Simulation summary

* Nb3VAs4Te4 (space group C2), at 4 gigapascals: r2SCAN total magnetic moment per atom 0.17 μB/atom
* TaVSn2Se8 (space group P-1): r2SCAN total magnetic moment per atom 0.15 μB/atom
* Sc2CoAl (space group P4/mmm): r2SCAN total magnetic moment per atom 0.20 μB/atom
* Cu2MnSiS3Se (space group Cm), at 7.5 gigapascals: PBEsol+SOC total magnetic moment per atom 0.62 μB/atom
* Cu5Fe (space group Cmmm): HSE06 total magnetic moment per atom 0.58 μB/atom
* BaFeS2O8 (space group P-3m1), under uniaxial strain of +1.5% in the [0001] direction, other dimensions fixed: r2SCAN+rVV10 total magnetic moment per atom 0.33 μB/atom
* CoIr3Ga4 (space group Im-3m): r2SCAN total magnetic moment per atom 0.08 μB/atom
* TaCo6Ti5 (space group Cmmm): vdW-DF total magnetic moment per atom 0.49 μB/atom